Relaxed structures from a DFT study of these cases, among others:
- the reaction H(surface) + HBr(g) → Br(surface) + H2(g) on 4H-SiC(0001), with one H on each top Si atom, after replacing 1.0 H per nm² by Br
- the reaction H(surface) + 1/2 Br2(g) → Br(surface) + 1/2 H2(g) on 4H-SiC(0001), with one H on each top Si atom, after replacing 1.0 H per nm² by Br
- the removal of one surface atom as SiBr(g) on 4H-SiC(0001), with one H on each top Si atom, after replacing 1.0 H per nm² by Br
- the removal of one surface atom as SiH(g) on 4H-SiC(0001), with one H on each top Si atom
- the reaction H(surface) + HBr(g) → Br(surface) + H2(g) on 4H-SiC(0001), with one H on each top Si atom, after replacing 3.1 H per nm² by Br
- the reaction H(surface) + 1/2 Br2(g) → Br(surface) + 1/2 H2(g) on 4H-SiC(0001), with one H on each top Si atom, after replacing 3.1 H per nm² by Br
- the removal of one surface atom as SiBr(g) on 4H-SiC(0001), with one H on each top Si atom, after replacing 3.1 H per nm² by Br
- the reaction H(surface) + HBr(g) → Br(surface) + H2(g) on 4H-SiC(0001), with one H on each top Si atom, after replacing 6.1 H per nm² by Br

They can include metastable forms and reference structures, such as a clean host or a free molecule. Learned potentials proposed many of the starting structures, and made any amorphous part.

The surface at one coverage (BrC48H23Si48), relaxed in r2SCAN+rVV10 with the first 36 atoms held:
120
Lattice="10.6518 0 0 -5.3259 9.2248 0 0 0 30" pbc="T T F"
H 0 0 2
H 5.326 0 2
H 2.663 1.537 2
H 7.989 1.537 2
H 0 3.075 2
H 5.326 3.075 2
H -2.663 4.612 2
H 2.663 4.612 2
H 0 6.15 2
H 5.326 6.15 2
H -2.663 7.687 2
H 2.663 7.687 2
C 0 0 3.098
C 5.326 0 3.098
C 2.663 1.537 3.098
C 7.989 1.537 3.098
C 0 3.075 3.098
C 5.326 3.075 3.098
C -2.663 4.612 3.098
C 2.663 4.612 3.098
C 0 6.15 3.098
C 5.326 6.15 3.098
C -2.663 7.687 3.098
C 2.663 7.687 3.098
Si 3.551 0 3.729
Si 8.877 0 3.729
Si 0.888 1.537 3.729
Si 6.214 1.537 3.729
Si -1.775 3.075 3.729
Si 3.551 3.075 3.729
Si 0.888 4.612 3.729
Si 6.213 4.612 3.729
Si -1.775 6.15 3.729
Si 3.551 6.15 3.729
Si -4.438 7.687 3.729
Si 0.888 7.687 3.729
C 3.551 0 5.617
C 0.887 1.538 5.616
C 6.213 1.536 5.616
C -1.775 3.075 5.617
C 3.55 3.076 5.616
C 0.887 4.613 5.618
C 6.215 4.612 5.616
C -1.775 6.15 5.618
C 3.551 6.15 5.617
C -4.437 7.687 5.616
C 0.887 7.687 5.618
C 3.55 9.224 5.616
Si 0 0 6.243
Si 5.325 -0.001 6.245
Si 2.663 1.538 6.244
Si 7.988 1.536 6.244
Si 0 3.075 6.245
Si 5.326 3.075 6.243
Si -2.662 4.612 6.245
Si 2.663 4.613 6.245
Si 0 6.15 6.247
Si 5.327 6.15 6.244
Si -2.662 7.687 6.245
Si 2.663 7.686 6.245
C 0 0 8.124
C 2.662 1.539 8.126
C 7.988 1.535 8.126
C -0.001 3.075 8.13
C 5.326 3.075 8.124
C -2.662 4.612 8.13
C 2.663 4.613 8.13
C 0 6.149 8.135
C 5.328 6.149 8.126
C -2.662 7.687 8.13
C 2.663 7.686 8.13
C -0.001 9.224 8.13
Si 1.774 0.001 8.76
Si 7.101 -0.001 8.764
Si 4.437 1.539 8.76
Si 9.763 1.536 8.76
Si 1.775 3.075 8.764
Si 7.1 3.073 8.76
Si -0.889 4.61 8.767
Si 4.44 4.612 8.76
Si -3.55 6.149 8.764
Si 1.777 6.149 8.767
Si -0.889 7.689 8.767
Si 4.44 7.687 8.76
C 1.774 0.002 10.648
C 4.437 1.539 10.648
C 9.762 1.535 10.648
C 7.1 3.071 10.648
C 4.441 4.612 10.648
C 4.441 7.686 10.648
C 1.775 3.075 10.657
C -0.888 4.611 10.669
C -3.55 6.149 10.657
C 1.777 6.149 10.669
C -0.888 7.688 10.669
C 1.775 9.223 10.657
Si 0 -0.001 11.267
Si 5.327 0.01 11.278
Si 2.663 1.536 11.27
Si 7.989 1.537 11.27
Si 0.001 3.064 11.278
Si 5.326 3.074 11.267
Si 2.672 4.606 11.278
Si 7.979 4.607 11.278
Si 0 6.149 11.253
Si 5.325 6.149 11.27
Si -2.673 7.691 11.278
Si 2.672 7.693 11.278
H 0 -0.001 12.756
H 5.321 0.045 12.764
H 2.666 1.531 12.759
H 7.992 1.542 12.759
H -0.005 3.029 12.764
H 5.326 3.074 12.756
H 2.705 4.593 12.764
H 7.952 4.585 12.764
H 5.32 6.149 12.759
H -2.7 7.714 12.764
H 2.705 7.705 12.764
Br 0 6.149 13.498

The surface at one coverage (Br3C48H21Si48), relaxed in r2SCAN+rVV10 with the first 36 atoms held:
120
Lattice="10.6518 0 0 -5.3259 9.2248 0 0 0 30" pbc="T T F"
H 0 0 2
H 5.326 0 2
H 2.663 1.537 2
H 7.989 1.537 2
H 0 3.075 2
H 5.326 3.075 2
H -2.663 4.612 2
H 2.663 4.612 2
H 0 6.15 2
H 5.326 6.15 2
H -2.663 7.687 2
H 2.663 7.687 2
C 0 0 3.098
C 5.326 0 3.098
C 2.663 1.537 3.098
C 7.989 1.537 3.098
C 0 3.075 3.098
C 5.326 3.075 3.098
C -2.663 4.612 3.098
C 2.663 4.612 3.098
C 0 6.15 3.098
C 5.326 6.15 3.098
C -2.663 7.687 3.098
C 2.663 7.687 3.098
Si 3.551 0 3.729
Si 8.877 0 3.729
Si 0.888 1.537 3.729
Si 6.214 1.537 3.729
Si -1.775 3.075 3.729
Si 3.551 3.075 3.729
Si 0.888 4.612 3.729
Si 6.213 4.612 3.729
Si -1.775 6.15 3.729
Si 3.551 6.15 3.729
Si -4.438 7.687 3.729
Si 0.888 7.687 3.729
C 3.551 0 5.617
C 0.887 1.537 5.617
C 6.214 1.536 5.616
C -1.776 3.075 5.617
C 3.55 3.075 5.616
C 0.887 4.612 5.617
C 6.214 4.613 5.616
C 3.551 6.149 5.617
C -1.775 6.15 5.617
C -4.438 7.688 5.617
C 0.888 7.686 5.617
C 3.551 9.224 5.617
Si 0 0 6.247
Si 5.327 -0.001 6.244
Si 2.662 1.538 6.244
Si 7.989 1.536 6.244
Si -0.001 3.075 6.245
Si 5.326 3.075 6.241
Si -2.663 4.613 6.244
Si 2.662 4.612 6.244
Si 0 6.15 6.247
Si 5.327 6.15 6.244
Si -2.662 7.688 6.245
Si 2.664 7.686 6.246
C 0 0 8.133
C 2.662 1.537 8.127
C 7.989 1.536 8.127
C -0.002 3.075 8.13
C 5.326 3.075 8.12
C -2.663 4.613 8.127
C 2.662 4.612 8.127
C 0 6.149 8.133
C 5.327 6.15 8.127
C -2.662 7.688 8.13
C 2.664 7.685 8.13
C 0.001 9.223 8.127
Si 1.776 0.001 8.766
Si 4.439 1.539 8.758
Si 9.762 1.537 8.766
Si 1.775 3.075 8.762
Si 7.099 3.075 8.758
Si -0.89 4.612 8.766
Si 4.439 4.61 8.758
Si 1.776 6.148 8.766
Si -3.55 6.15 8.762
Si -0.887 7.688 8.766
Si 4.439 7.685 8.766
Si 1.776 9.224 8.762
C 4.44 1.54 10.641
C 7.098 3.074 10.641
C 4.44 4.609 10.641
C 1.778 0.001 10.664
C 9.762 1.538 10.664
C 1.772 3.074 10.655
C -0.89 4.61 10.664
C 1.778 6.148 10.664
C -3.549 6.152 10.655
C -0.888 7.689 10.664
C 4.438 7.684 10.664
C 1.777 9.221 10.655
Si 0 -0.001 11.29
Si 5.325 0.011 11.279
Si 2.673 1.542 11.279
Si 7.979 1.543 11.279
Si 0 3.074 11.252
Si 5.326 3.074 11.264
Si 2.673 4.607 11.279
Si 7.98 4.605 11.279
Si 0 6.149 11.29
Si 5.325 6.138 11.279
Si -2.663 7.687 11.252
Si 2.663 7.687 11.252
H 0 -0.001 12.768
H 5.331 0.049 12.76
H 2.704 1.566 12.76
H 7.943 1.557 12.76
H 5.326 3.074 12.753
H 2.704 4.582 12.76
H 7.943 4.591 12.76
H 0 6.149 12.768
H 5.331 6.099 12.76
Br 0.004 3.074 13.493
Br -2.665 7.683 13.493
Br 2.661 7.691 13.493

The surface at one coverage (Br6C48H18Si48), relaxed in r2SCAN+rVV10 with the first 36 atoms held:
120
Lattice="10.6518 0 0 -5.3259 9.2248 0 0 0 30" pbc="T T F"
H 0 0 2
H 5.326 0 2
H 2.663 1.537 2
H 7.989 1.537 2
H 0 3.075 2
H 5.326 3.075 2
H -2.663 4.612 2
H 2.663 4.612 2
H 0 6.15 2
H 5.326 6.15 2
H -2.663 7.687 2
H 2.663 7.687 2
C 0 0 3.098
C 5.326 0 3.098
C 2.663 1.537 3.098
C 7.989 1.537 3.098
C 0 3.075 3.098
C 5.326 3.075 3.098
C -2.663 4.612 3.098
C 2.663 4.612 3.098
C 0 6.15 3.098
C 5.326 6.15 3.098
C -2.663 7.687 3.098
C 2.663 7.687 3.098
Si 3.551 0 3.729
Si 8.877 0 3.729
Si 0.888 1.537 3.729
Si 6.214 1.537 3.729
Si -1.775 3.075 3.729
Si 3.551 3.075 3.729
Si 0.888 4.612 3.729
Si 6.213 4.612 3.729
Si -1.775 6.15 3.729
Si 3.551 6.15 3.729
Si -4.438 7.687 3.729
Si 0.888 7.687 3.729
C 3.55 0.001 5.617
C 0.886 1.54 5.614
C 6.212 1.534 5.614
C 3.549 3.078 5.614
C 8.876 3.074 5.617
C 0.886 4.615 5.62
C 6.218 4.612 5.614
C -1.772 6.15 5.62
C 3.552 6.15 5.617
C -4.434 7.687 5.614
C 0.886 7.684 5.62
C 3.549 9.221 5.614
Si 0 0 6.237
Si 2.661 1.541 6.24
Si 7.987 1.534 6.24
Si -0.002 3.078 6.247
Si 5.326 3.075 6.237
Si -2.659 4.613 6.247
Si 2.661 4.615 6.247
Si 5.33 6.15 6.24
Si -2.659 7.687 6.247
Si 2.661 7.684 6.247
Si -0.002 9.221 6.247
Si 0 6.15 6.261
C 0 0 8.112
C 2.66 1.543 8.118
C 7.986 1.531 8.119
C -0.002 3.079 8.133
C 5.326 3.075 8.112
C -2.658 4.612 8.133
C 2.66 4.616 8.133
C 5.332 6.149 8.118
C -2.658 7.686 8.133
C 2.66 7.682 8.133
C -0.002 9.22 8.133
C 0 6.149 8.164
Si 1.774 0.004 8.749
Si 4.435 1.54 8.749
Si 9.761 1.534 8.749
Si 7.1 3.071 8.749
Si 4.442 4.613 8.749
Si 4.442 7.686 8.749
Si 1.774 3.077 8.764
Si -0.89 4.608 8.792
Si -3.547 6.149 8.764
Si 1.78 6.149 8.792
Si -0.89 7.691 8.792
Si 1.774 9.222 8.764
C 1.773 0.006 10.625
C 4.434 1.542 10.625
C 9.76 1.531 10.625
C 7.099 3.067 10.625
C 4.445 4.613 10.625
C 4.446 7.685 10.625
C 1.772 3.081 10.661
C -0.893 4.602 10.716
C -3.543 6.149 10.661
C 1.787 6.149 10.716
C -0.893 7.696 10.716
C 1.772 9.218 10.661
Si 0 -0.001 11.254
Si 5.324 0.035 11.272
Si 2.665 1.534 11.271
Si 7.991 1.54 11.271
Si -0.002 3.039 11.272
Si 5.326 3.074 11.254
Si 2.695 4.596 11.272
Si 7.959 4.592 11.272
Si 0 6.149 11.345
Si 5.322 6.149 11.271
Si -2.692 7.706 11.272
Si 2.695 7.702 11.272
H 2.671 1.524 12.739
H 7.997 1.55 12.739
H 5.326 3.074 12.719
H 5.311 6.149 12.739
H -5.326 9.224 12.719
H 0 6.149 12.824
Br 5.333 0.288 13.488
Br 0.007 2.785 13.488
Br 2.91 4.461 13.488
Br 7.736 4.473 13.488
Br -2.916 7.825 13.488
Br 2.91 7.837 13.488

The surface at one coverage (Br9C48H15Si48), relaxed in r2SCAN+rVV10 with the first 36 atoms held:
120
Lattice="10.6518 0 0 -5.3259 9.2248 0 0 0 30" pbc="T T F"
H 0 0 2
H 5.326 0 2
H 2.663 1.537 2
H 7.989 1.537 2
H 0 3.075 2
H 5.326 3.075 2
H -2.663 4.612 2
H 2.663 4.612 2
H 0 6.15 2
H 5.326 6.15 2
H -2.663 7.687 2
H 2.663 7.687 2
C 0 0 3.098
C 5.326 0 3.098
C 2.663 1.537 3.098
C 7.989 1.537 3.098
C 0 3.075 3.098
C 5.326 3.075 3.098
C -2.663 4.612 3.098
C 2.663 4.612 3.098
C 0 6.15 3.098
C 5.326 6.15 3.098
C -2.663 7.687 3.098
C 2.663 7.687 3.098
Si 3.551 0 3.729
Si 8.877 0 3.729
Si 0.888 1.537 3.729
Si 6.214 1.537 3.729
Si -1.775 3.075 3.729
Si 3.551 3.075 3.729
Si 0.888 4.612 3.729
Si 6.213 4.612 3.729
Si -1.775 6.15 3.729
Si 3.551 6.15 3.729
Si -4.438 7.687 3.729
Si 0.888 7.687 3.729
C 8.874 0.001 5.617
C 0.887 1.54 5.614
C 6.212 1.534 5.616
C 3.553 3.075 5.614
C 8.874 3.075 5.619
C 0.885 4.614 5.616
C 6.218 4.613 5.619
C -1.776 6.148 5.62
C 3.553 6.151 5.615
C -4.436 7.689 5.615
C 0.887 7.684 5.617
C -1.775 9.221 5.616
Si 0 0.003 6.24
Si 2.664 1.536 6.238
Si 7.984 1.538 6.249
Si -0.003 3.077 6.245
Si 5.329 3.075 6.244
Si 2.662 4.614 6.238
Si 5.33 6.152 6.243
Si 2.663 7.687 6.245
Si 0 9.219 6.245
Si -2.66 4.612 6.256
Si -0.003 6.15 6.252
Si -2.662 7.684 6.25
C -0.001 0.005 8.118
C 2.667 1.532 8.114
C 7.98 1.538 8.136
C -0.004 3.077 8.128
C 5.331 3.076 8.126
C 2.66 4.613 8.113
C -0.005 6.153 8.144
C 5.332 6.153 8.123
C -2.663 7.682 8.139
C 2.662 7.686 8.129
C 0.001 9.216 8.129
C -2.656 4.611 8.153
Si 1.773 0 8.748
Si 4.443 1.533 8.743
Si 1.778 3.069 8.739
Si 4.435 4.616 8.74
Si 4.442 7.692 8.747
Si 9.758 1.539 8.753
Si 7.099 3.078 8.779
Si -0.876 4.613 8.785
Si 1.774 6.145 8.757
Si 7.099 6.146 8.776
Si -0.892 7.692 8.782
Si 1.773 9.22 8.764
C 4.451 1.53 10.611
C 9.75 1.539 10.63
C 1.783 3.057 10.603
C 4.429 4.62 10.601
C 1.772 6.145 10.639
C 4.444 7.697 10.623
C -3.556 9.221 10.625
C 7.1 3.084 10.692
C -0.863 4.614 10.702
C 7.098 6.142 10.683
C -0.898 7.701 10.702
C 1.773 9.218 10.664
Si 3.561 3.071 11.231
Si 3.526 0.041 11.269
Si 0.879 1.536 11.255
Si 6.204 1.534 11.27
Si -1.761 3.069 11.287
Si 0.948 4.583 11.276
Si 6.165 4.616 11.282
Si -1.776 6.149 11.307
Si 3.554 6.157 11.257
Si 0.895 7.673 11.279
Si 6.206 7.698 11.257
Si 3.558 9.223 11.252
H 0.841 1.538 12.718
H 3.621 3.048 12.684
H 3.554 6.193 12.72
Br 6.157 7.735 13.446
Br 3.589 9.198 13.444
Br 3.306 0.385 13.455
Br 6.15 1.572 13.458
Br -1.595 3.059 13.481
Br 1.403 4.354 13.464
Br 5.807 4.641 13.474
Br -1.786 6.154 13.5
Br 0.971 7.558 13.47

The surface at one coverage (Br12C48H12Si48), relaxed in r2SCAN+rVV10 with the first 36 atoms held:
120
Lattice="10.6518 0 0 -5.3259 9.2248 0 0 0 30" pbc="T T F"
H 0 0 2
H 5.326 0 2
H 2.663 1.537 2
H 7.989 1.537 2
H 0 3.075 2
H 5.326 3.075 2
H -2.663 4.612 2
H 2.663 4.612 2
H 0 6.15 2
H 5.326 6.15 2
H -2.663 7.687 2
H 2.663 7.687 2
C 0 0 3.098
C 5.326 0 3.098
C 2.663 1.537 3.098
C 7.989 1.537 3.098
C 0 3.075 3.098
C 5.326 3.075 3.098
C -2.663 4.612 3.098
C 2.663 4.612 3.098
C 0 6.15 3.098
C 5.326 6.15 3.098
C -2.663 7.687 3.098
C 2.663 7.687 3.098
Si 3.551 0 3.729
Si 8.877 0 3.729
Si 0.888 1.537 3.729
Si 6.214 1.537 3.729
Si -1.775 3.075 3.729
Si 3.551 3.075 3.729
Si 0.888 4.612 3.729
Si 6.213 4.612 3.729
Si -1.775 6.15 3.729
Si 3.551 6.15 3.729
Si -4.438 7.687 3.729
Si 0.888 7.687 3.729
C 3.551 0 5.616
C 8.877 0 5.616
C 0.888 1.537 5.616
C 6.214 1.537 5.616
C -1.775 3.075 5.616
C 3.551 3.075 5.616
C 0.888 4.612 5.616
C 6.214 4.612 5.616
C -1.775 6.15 5.616
C 3.551 6.15 5.616
C -4.438 7.687 5.617
C 0.888 7.687 5.616
Si 0 0 6.245
Si 5.326 0 6.245
Si 2.663 1.537 6.245
Si 7.989 1.537 6.245
Si 0 3.075 6.245
Si 5.326 3.075 6.245
Si -2.663 4.612 6.245
Si 2.663 4.612 6.245
Si 0 6.15 6.245
Si 5.326 6.15 6.245
Si -2.663 7.687 6.245
Si 2.663 7.687 6.245
C 0 0 8.129
C 5.326 0 8.129
C 2.663 1.537 8.129
C 7.989 1.537 8.129
C 0 3.075 8.129
C 5.326 3.075 8.129
C -2.663 4.612 8.129
C 2.663 4.612 8.129
C 0 6.15 8.129
C 5.326 6.15 8.129
C -2.663 7.687 8.129
C 2.663 7.687 8.129
Si 1.775 0 8.759
Si 7.101 0 8.759
Si -0.888 1.537 8.759
Si 4.438 1.537 8.759
Si 1.775 3.075 8.759
Si 7.101 3.075 8.759
Si -0.888 4.612 8.759
Si 4.438 4.612 8.759
Si -3.551 6.15 8.759
Si 1.775 6.15 8.759
Si -0.888 7.687 8.759
Si 4.438 7.687 8.759
C 1.775 0 10.646
C 7.101 0 10.646
C -0.888 1.537 10.646
C 4.438 1.537 10.646
C 1.775 3.075 10.646
C 7.101 3.075 10.646
C -0.888 4.612 10.646
C 4.438 4.612 10.646
C -3.551 6.15 10.646
C 1.775 6.15 10.646
C -0.888 7.687 10.646
C 4.438 7.687 10.646
Si 3.551 0 11.267
Si 8.877 0 11.267
Si 0.888 1.537 11.267
Si 6.214 1.537 11.267
Si -1.775 3.075 11.267
Si 3.551 3.075 11.267
Si 0.888 4.612 11.267
Si 6.214 4.612 11.267
Si -1.775 6.15 11.267
Si 3.551 6.15 11.267
Si -4.438 7.687 11.267
Si 0.888 7.687 11.267
Br 3.55 0 13.442
Br 8.877 0 13.442
Br 0.888 1.538 13.442
Br 6.214 1.538 13.442
Br -1.775 3.075 13.442
Br 3.55 3.075 13.442
Br 0.887 4.612 13.442
Br 6.214 4.612 13.442
Br -1.775 6.15 13.442
Br 3.55 6.15 13.442
Br -4.438 7.688 13.442
Br 0.888 7.687 13.442
